Simulation summary

Formula; System; Method; Remark; Result
amorphous SiO₂ with 4.1 OH/nm²; "reaction [C6H4N3]* + Hf(NMe2)4 → NMe2* + [C6H4N3]Hf(NMe2)3 (Hf(NMe2)4 = tetrakis(dimethylamido)hafnium) at a full inhibitor layer of benzotriazole (bound by benzotriazole + OH* → C6H4N3* + H2O; 2.1 per nm²), less one molecule per cell,, 1.45 nm² cell"; r2SCAN+rVV10; "an unconfirmed saddle; one patch of a glass that a learned potential made; the reference layer relaxed to a lower form; the slab has a lower form"; "Bader partial charge on the reacting Si atom in the transition-state structure 3.29 e; Bader partial charge on the reacting Hf atom in the transition-state structure 2.44 e"
a-Si₃N₄ surface bearing 4.3 NH₂ groups and 4.3 NH groups per nm²; "reaction [C6H4N3]* + MoCl5 → Cl* + [C6H4N3]MoCl4 at a full inhibitor layer of benzotriazole (bound by benzotriazole + NH2* → C6H4N3* + NH3; 3.4 per nm²), less one molecule per cell,, 1.16 nm² cell"; r2SCAN+rVV10; "one patch of a glass that a learned potential made; the slab has a lower form"; "Bader partial charge on the reacting Si atom in the transition-state structure 3.06 e; Bader partial charge on the reacting N atom in the transition-state structure -0.17 e; Bader partial charge on the reacting Mo atom in the transition-state structure 2.12 e; Bader partial charge on the reacting Cl atom in the transition-state structure -0.64 e"